With LAK on r²SCAN geometries, we obtain for an O atom (bonded to 3 Ga; 2.96 Å from the defect) at an O vacancy (charge 0; the missing O was bonded to 3 Ga; nearest metals Ga at 1.4 Å, Ga at 1.6 Å, Ga at 2.1 Å, Ga at 2.8 Å and Ga at 3.4 Å) in amorphous InGaZnO_x (In/Ga/Zn molar ratio 1/4/1) (remark: such values missed their lab check; a learned potential made the glass) a nuclear quadrupole coupling constant C_Q of ¹⁷O of 4.70 MHz.
With LAK on r²SCAN geometries, we obtain for an O atom (bonded to 3 In and 1 Ga; 3.16 Å from the defect) at an O vacancy holding one H (charge +1; as H on metal; the missing O was bonded to 1 In and 3 Ga; nearest metals Ga at 1.8 Å, In at 2.0 Å, Ga at 2.5 Å, Ga at 2.7 Å and Ga at 3.0 Å) in amorphous ternary oxide containing indium and gallium in a mole ratio of 1 to 1 (remark: such values missed their lab check; a learned potential made the glass) a nuclear quadrupole coupling constant C_Q of ¹⁷O of 3.46 MHz.
With HSE06 on r²SCAN geometries, we obtain for an O atom (bonded to 2 Ga and 1 Zn; 1.83 Å from the defect) at interstitial H (charge +1; as a hydroxyl; nearest metals In at 2.6 Å, Zn at 2.6 Å, Ga at 2.7 Å, In at 2.8 Å and Zn at 2.8 Å) in InGaZnO4 in a low-density amorphous state at 5.24 g/cm³ (remark: such values missed their lab check; a learned potential made the glass) a nuclear quadrupole coupling constant C_Q of ¹⁷O of 3.59 MHz.
Calculations on an O atom (bonded to 4 In; 3.89 Å from the defect) at an O vacancy (charge 0; the missing O was bonded to 3 In and 1 Ga; nearest metals In at 2.0 Å, In at 2.1 Å, In at 2.3 Å, Ga at 2.6 Å and In at 3.5 Å) in amorphous InGaZnO_x (In/Ga/Zn molar ratio 5/1/3) with r²SCAN (remark: such values missed their lab check; a learned potential made the glass; it may ionize in a larger cell) yield a nuclear quadrupole coupling constant C_Q of ¹⁷O of 2.37 MHz and an EFG tensor asymmetry of 0.72.
With HSE06 on r²SCAN geometries, we obtain for an O atom (neighbours Ga at 1.87 Å (which has 4 O), Ga at 1.90 Å (4 O), Zn at 2.10 Å (4 O), In at 2.38 Å (5 O); 2.35 Å from the defect) at interstitial H (charge -1; as H on metal; nearest metals In at 1.9 Å, In at 1.9 Å, Ga at 2.8 Å, Ga at 2.9 Å and In at 3.2 Å) in amorphous InGaZnO_x (In/Ga/Zn molar ratio 4/2/3) (remark: such values missed their lab check; a learned potential made the glass; usually not the lowest form at this charge) a nuclear quadrupole coupling constant C_Q of ¹⁷O of -4.25 MHz and an EFG tensor asymmetry of 0.69.
With r²SCAN, we obtain for an O atom (bonded to 3 In and 1 Ga; to 2 In and 1 Ga without the defect; 2.58 Å from the defect) at interstitial H (charge -1; as H on metal; nearest metals In at 1.8 Å, In at 2.6 Å, In at 3.2 Å, In at 3.4 Å and Ga at 3.4 Å) in amorphous InGaZnO_x (In/Ga/Zn molar ratio 1/2/1) (remark: such values missed their lab check; a learned potential made the glass; usually not the lowest form at this charge) a nuclear quadrupole coupling constant C_Q of ¹⁷O of 2.73 MHz and an EFG tensor asymmetry of 0.63.
Calculations on an O atom (bonded to 2 In and 2 Zn; 3.21 Å from the defect) at interstitial H (charge +1; as a hydroxyl; nearest metals Zn at 2.3 Å, Zn at 2.4 Å, Ga at 2.5 Å, In at 2.9 Å and In at 2.9 Å) in amorphous InGaZnO_x (In/Ga/Zn molar ratio 2/1/3) with LAK on r²SCAN geometries (remark: such values missed their lab check; a learned potential made the glass) yield a nuclear quadrupole coupling constant C_Q of ¹⁷O of -1.31 MHz.
Calculations on an O atom (bonded to 2 Ga and 1 Zn at 1.80 to 1.98 Å) in amorphous ternary oxide containing gallium and zinc in a mole ratio of 2 to 1 (defect-free quenched configuration #1) with HSE06 on r²SCAN geometries (remark: such values missed their lab check; a learned potential made the glass; the sign means little, as η is near 1) yield a nuclear quadrupole coupling constant C_Q of ¹⁷O of 4.99 MHz.
Calculations on an O atom (bonded to 2 In and 1 Ga at 1.82 to 2.11 Å) in amorphous ternary oxide containing indium and gallium in a mole ratio of 1 to 2 (defect-free quenched configuration #1) with r²SCAN with semicore states (remark: such values missed their lab check; a learned potential made the glass) yield a nuclear quadrupole coupling constant C_Q of ¹⁷O of 4.99 MHz.
With r²SCAN, we obtain for an O atom (bonded to 3 Ga at 1.82 to 2.22 Å) in amorphous ternary oxide containing gallium and zinc in a mole ratio of 5 to 1 (defect-free quenched configuration #1) (remark: such values missed their lab check; a learned potential made the glass) a nuclear quadrupole coupling constant C_Q of ¹⁷O of 5.28 MHz and an EFG tensor asymmetry of 0.49.
With LAK on r²SCAN geometries, we obtain for an O atom (bonded to 3 In at 2.07 to 2.11 Å) in amorphous ternary oxide containing indium and zinc in a mole ratio of 5 to 1 (defect-free quenched configuration #1) (remark: such values missed their lab check; a learned potential made the glass) a nuclear quadrupole coupling constant C_Q of ¹⁷O of 7.53 MHz.
With LAK on r²SCAN geometries, we obtain for an O atom (bonded to 2 Ga and 1 Zn at 1.85 to 2.02 Å) in amorphous In-Ga-Zn oxide (In:Ga:Zn = 2:2:1) (defect-free, quenched sample 4) (remark: such values missed their lab check; a learned potential made the glass) a nuclear quadrupole coupling constant C_Q of ¹⁷O of 3.88 MHz.
Calculations on an O atom (bonded to 2 In and 2 Zn at 1.94 to 2.25 Å) in amorphous ternary oxide containing indium and zinc in a mole ratio of 1 to 1 (defect-free quenched configuration #2) with LAK on r²SCAN geometries (remark: such values missed their lab check; a learned potential made the glass) yield a nuclear quadrupole coupling constant C_Q of ¹⁷O of 1.11 MHz.
With LAK on r²SCAN geometries, we obtain for an O atom (bonded to 4 In; 3.16 Å from the defect) at an O vacancy holding one H (charge +1; as H on metal; the missing O was bonded to 3 In; nearest metals In at 1.9 Å, In at 2.0 Å, In at 2.9 Å, In at 3.6 Å and In at 3.7 Å) in amorphous In2O3 (remark: such values missed their lab check; a learned potential made the glass; the sign means little, as η is near 1) a nuclear quadrupole coupling constant C_Q of ¹⁷O of 2.63 MHz.
Calculations on an O atom (bonded to 2 In, 1 Ga and 1 Zn; 3.65 Å from the defect) at an O vacancy holding one H (charge -1; as H on metal; the missing O was bonded to 3 In and 1 Ga; nearest metals In at 2.2 Å, In at 2.2 Å, Ga at 2.6 Å, In at 2.9 Å and In at 3.0 Å) in amorphous InGaZnO_x (In/Ga/Zn molar ratio 4/1/1) with LAK on r²SCAN geometries (remark: such values missed their lab check; a learned potential made the glass; metals trap two of the electrons, and in HSE06 such forms are almost never as stable as charge +1; includes a lasting rearrangement of the glass) yield a nuclear quadrupole coupling constant C_Q of ¹⁷O of 1.72 MHz.
With HSE06 on r²SCAN geometries, we obtain for an O atom (bonded to 3 Ga; 2.35 Å from the defect) at an O vacancy holding one H (charge +1; as H on metal; the missing O was bonded to 3 Ga; nearest metals Ga at 2.0 Å, Ga at 2.2 Å, Ga at 2.7 Å, Ga at 3.0 Å and Ga at 3.3 Å) in amorphous In-Ga oxide (In:Ga = 1:5) (remark: such values missed their lab check; a learned potential made the glass; includes a lasting rearrangement of the glass) a nuclear quadrupole coupling constant C_Q of ¹⁷O of 7.26 MHz.